DFT results

An Al dopant on a Zn site (site 4 of 4) in ordered Cd0.5Zn0.5Se0.875Te0.125 (Pm) (site fraction 1/8) was studied in r2SCAN, where its lattice constant a equals 7.310 Å, its lattice constant b equals 4.234 Å, its lattice constant c equals 14.06 Å, its mean distance from the doped site to its 4 nearest neighbours equals 2.475 Å and its change in volume per atom equals 1.324 %.
In2Al3BAs6 (Cm) was studied in r2SCAN, where its lattice constant a equals 13.37 Å, its lattice constant b equals 4.002 Å and its lattice constant c equals 11.42 Å.
Within r2SCAN, Sc2Se3 (scandium(III) selenide) (Pnma) is found to have a lattice constant a of 10.59 Å, a lattice constant b of 3.786 Å, a lattice constant c of 10.63 Å, a density of 5.091 g/cm³, a mean distance to the nearest neighbour of 2.755 Å and a mean distance from Se to its 4 nearest neighbours of 2.783 Å. Measurements on Sc2Se3 (Sc2S3 type, orthorhombic, Fddd) find a density of 4.55 g/cm³ (298 K).
Within r2SCAN, CaPdIn4 (P21/m) is found to have a lattice constant a of 4.501 Å, a lattice constant b of 7.540 Å and a lattice constant c of 8.653 Å.
Within r2SCAN, Pb substituting for Sn in Na2CdSnBr6 (R3) (1 in 4) is found to have a lattice constant a of 7.334 Å, a lattice constant c of 19.89 Å, a mean distance from the doped site to its 6 nearest neighbours of 3.034 Å and a change in volume per atom of 0.321 %.
CoNiCu2 (P3m1) was studied in PBEsol, where its lattice constant a equals 2.476 Å and its lattice constant c equals 16.30 Å.
Pd6Ag2B (Fm-3m) was studied in r2SCAN, where its lattice constant a equals 8.096 Å, its density equals 10.83 g/cm³, its mean distance to the nearest neighbour equals 2.242 Å and its shortest distance between two atoms equals 2.065 Å.
Within r2SCAN, a Co dopant on a Rh site in Y3RhZn2 (P4/mmm) (site fraction 1/4) is found to have a lattice constant a of 3.509 Å, a lattice constant c of 10.58 Å, a mean distance from the doped site to its 8 nearest neighbours of 2.984 Å and a change in volume per atom of -0.015 %.
Within r2SCAN, a Si dopant on an As site in MnPd5As (P4/mmm) (site fraction 1/4) is found to have a lattice constant a of 3.953 Å, a lattice constant c of 6.914 Å, a mean distance from the doped site to its 8 nearest neighbours of 2.444 Å and a change in volume per atom of -0.861 %.
Within r2SCAN+D3(BJ), WReS4 (P-1) is found to have a lattice constant a of 6.434 Å, a lattice constant b of 6.434 Å, a lattice constant c of 6.473 Å, a density of 7.428 g/cm³, a mean distance to the nearest neighbour of 2.381 Å and a mean spacing of the layers of 6.165 Å.
Pd2Ni2Zn3 (R-3m) was studied in PBEsol, where its lattice constant a equals 4.127 Å, its lattice constant c equals 18.01 Å, its density equals 9.870 g/cm³, its mean distance to the nearest neighbour equals 2.486 Å and its shortest distance between two atoms equals 2.420 Å.
Within r2SCAN, Na2TiF6 (sodium fluorotitanate) (P-31m) is found to have a lattice constant a of 5.352 Å and a lattice constant c of 4.619 Å.
Within r2SCAN+D3(BJ), 1T-palladium diselenide (P-3m1) is found to have a lattice constant a of 3.748 Å, a lattice constant c of 4.863 Å, a density of 7.419 g/cm³, a mean distance to the nearest neighbour of 2.521 Å and a mean distance from Se to its 3 nearest neighbours of 2.521 Å. As measured, PdSe2 (distorted pyrite-type orthorhombic, Pbca) has a density of 6.77 g/cm³.
Within r2SCAN, an Au dopant on a Zn site in Pt9CuZn2 (P4/mmm) (with 25% gold) is found to have a lattice constant a of 3.907 Å, a lattice constant c of 11.67 Å, a mean distance from the doped site to its 12 nearest neighbours of 2.796 Å and a change in volume per atom of 1.174 %.
Within r2SCAN, a Zn dopant on an Au site in Au2AgIn2Sn (P-4m2) (site fraction 1/8) is found to have a lattice constant a of 4.645 Å, a lattice constant c of 6.397 Å, a mean distance from the doped site to its 8 nearest neighbours of 2.777 Å and a change in volume per atom of -0.679 %.
Within r2SCAN, a Sn dopant on a Ge site in A15 V3Ge (Pm-3n) (site fraction 1/8) is found to have a lattice constant a of 4.762 Å, a mean distance from the doped site to its 12 nearest neighbours of 2.742 Å and a change in volume per atom of 1.682 %.
Within PBEsol, GaBN2 (P3m1) is found to have a lattice constant a of 2.873 Å, a lattice constant c of 4.784 Å, a density of 5.269 g/cm³, a mean distance to the nearest neighbour of 1.651 Å and a mean distance from Ga to its 4 nearest neighbours of 1.873 Å.
A S dopant on an O site (next to 4 La) in lanthanum zirconate pyrochlore (site fraction 1/28) was studied in r2SCAN, where its lattice constant a equals 10.96 Å, its mean distance from the doped site to its 4 nearest neighbours equals 2.616 Å and its change in volume per atom equals 4.276 %.
Within PBEsol, Cd3In (P4/mmm) (under +0.8% of biaxial strain in the (001) plane) is found to have a lattice constant a of 4.482 Å and a lattice constant c of 4.406 Å.
Within r2SCAN, a Hf dopant on a Cu site in triclinic copper(II) tungstate (P-1) (site fraction 1/4) (remark: not the ground state) is found to have a lattice constant a of 4.751 Å, a lattice constant b of 4.933 Å, a lattice constant c of 5.810 Å, a mean distance from the doped site to its 4 nearest neighbours of 2.044 Å and a change in volume per atom of 1.990 %.
Te substituting for Al in zinc-blende AlP (F-43m) (6.25% Te) was studied in r2SCAN, where its lattice constant a equals 5.524 Å, its mean distance from the doped site to its 4 nearest neighbours equals 2.705 Å and its change in volume per atom equals 2.505 %.
A Tl dopant on a Hg site in Hg3AsS4Br (P63mc) (site fraction 1/12) was studied in r2SCAN, where its lattice constant a equals 7.527 Å, its lattice constant c equals 9.614 Å, its mean distance from the doped site to its 3 nearest neighbours equals 2.769 Å and its change in volume per atom equals 0.793 %.
A (110) surface slab of Hf3SiN (with a thickness of about 10 Å, orientation given in the ordered crystal's own axes) was studied in PBEsol, where its lattice constant a equals 5.722 Å, its lattice constant b equals 8.449 Å, its mean distance to the nearest neighbour equals 2.261 Å and its height between the outermost atoms equals 8.383 Å.
RbK2H2F (I4/mmm) was studied in r2SCAN, where its lattice constant a equals 3.988 Å and its lattice constant c equals 16.86 Å.
Within r2SCAN, a Ru dopant on a Co site (site 4 of 4) in IrCo (R3m) (with 6.25% ruthenium) (remark: not the ground state) is found to have a lattice constant a of 2.653 Å, a lattice constant c of 50.75 Å, a mean distance from the doped site to its 12 nearest neighbours of 2.652 Å and a change in volume per atom of 0.335 %.
A Zn dopant on a Sn site in L12 Ni3Sn (site fraction 1/8) was studied in r2SCAN, where its lattice constant a equals 3.670 Å, its mean distance from the doped site to its 12 nearest neighbours equals 2.547 Å and its change in volume per atom equals -1.488 %.
A (100) surface slab of Sr2CoPtO6 (around 8 Å in thickness) was studied in PBEsol, where its lattice constant a equals 5.246 Å, its lattice constant b equals 8.498 Å, its mean distance to the nearest neighbour equals 1.994 Å and its height between the outermost atoms equals 7.513 Å.
Ca substituting for Cr in Cr2GaC MAX phase (P63/mmc) (1 in 16) was studied in r2SCAN (remark: doubtful), where its lattice constant a equals 2.931 Å, its lattice constant c equals 12.75 Å, its mean distance from the doped site to its 3 nearest neighbours equals 2.314 Å and its change in volume per atom equals 9.017 %.
A Ta dopant on a Hf site in HfMoCr4 (F-43m) (site fraction 1/4) was studied in r2SCAN, where its lattice constant a equals 6.889 Å, its mean distance from the doped site to its 16 nearest neighbours equals 2.877 Å and its change in volume per atom equals -0.840 %.
Within r2SCAN, CdIn2GeO6 (R3) is found to have a lattice constant a of 5.399 Å and a lattice constant c of 14.35 Å.
Fe6GaGe (P-6m2) was studied in r2SCAN, where its lattice constant a equals 5.164 Å and its lattice constant c equals 4.221 Å.
Within r2SCAN, a Br dopant on a S site (site 7 of 8) in ordered Mg0.25Zn0.75S (P3m1) (site fraction 1/24) is found to have a lattice constant a of 3.866 Å, a lattice constant c of 25.50 Å, a mean distance from the doped site to its 4 nearest neighbours of 2.694 Å and a change in volume per atom of 1.568 %.